First-principles data

HISS gives a Si dangling bond (backed by two Si and one O) near the interface of HfSiO4 on Si(001) (0.7 Å into the Si from interface 1, the upper (001) face of Si against HfSiO4, total charge +1, reaction: Si-H + H on an anion → bare Si + H2) (remark: one path at one site in one model; the same calculation in HSE06 missed its lab check) an energy of the transition state relative to the neutral dangling bond alone, H2 in the gas and a hole at the valence edge of Si of -0.35 eV and an energy of the final state relative to the neutral dangling bond alone, H2 in the gas and a hole at the valence edge of Si of -0.46 eV.